Simulation summary

Formula  Case  Functional  Remark  E_ads of the molecule (negative = bound) [eV]
clean (100)-oriented TiN surface  pentakis(dimethylamido)tantalum adsorbed, simulation cell cross-section 1.16 nm²  RPBE//r2SCAN+rVV10  not checked against measurements; crowded by its periodic images  2.33
model SiOCH: methylated a-SiO₂, 2.8 Si-CH₃ nm⁻², 1.4 OH nm⁻²  Mo(CO)6 adsorbed, simulation cell cross-section 1.45 nm²  HSE06-D3(BJ)//r2SCAN+rVV10  not checked against measurements; one patch of a glass that a learned potential made; the slab may have a lower form  -0.71